{"compound": "ZrO2", "space_group": "P42/nmc", "system": "Ti on Zr's site", "method": "HSE06", "remark": "this charge state isn't settled", "distance from the Ti atom to its nearest neighbour, O (charge -2) [Å]": 2.18, "displacement of the Ti atom from the lattice site (charge -2) [Å]": 0.00}